Computed values

Compound; Case; Functional; Remark; ΔE_seg, most stable site, referenced to the like site in bulk CuAl₂ (negative for binding) [eV]
symmetric (112)[11̄0] tilt GB in CuAl₂ (θ phase) decorated with H interstitials; 1.21 solute atoms per nm²; RPBE; "not checked against measurements; may include another fault beside the boundary; a lower structure may exist"; -0.05